First-principles data

Q: What does r2SCAN give for K2Na3LiNi2O4 (space group C222, No. 21)?
A: The magnetization M is 0.17 Bohr magnetons per atom.

Q: What does BEEF-vdW give for the (100) surface of MoFePtNi (space group I-4m2) (3.6 Å film)?
A: The magnetization M is 0.67 Bohr magnetons per atom.

Q: What does r2SCAN give for the TiMnSb (100) surface (space group P4/nmm, No. 129) (8.1-Å-thick slab) (remark: doubtful)?
A: The magnetization M is 0.33 Bohr magnetons per atom.

Q: What does PBEsol+D3(BJ) give for LaUAs2 (space group P4/mmm, No. 123)?
A: The magnetization M is 0.62 Bohr magnetons per atom.

Task: estimate the PBEsol+SOC result for TiTaFeCo (space group F-43m, No. 216).
Answer: magnetization M 0.43 Bohr magnetons per atom

Q: What does r2SCAN give for Nb2TiVO8 (space group Cmmm)?
A: The magnetization M is 0.24 Bohr magnetons per atom.

Q: What does r2SCAN give for VPtPd6 (space group P4/mmm, No. 123)?
A: The magnetization M is 0.00 Bohr magnetons per atom.

Task: estimate the PBEsol result for the Ti3Ru (110) surface (space group Fm-3m, No. 225) (4.4-Å-thick slab).
Answer: magnetization M 0.35 Bohr magnetons per atom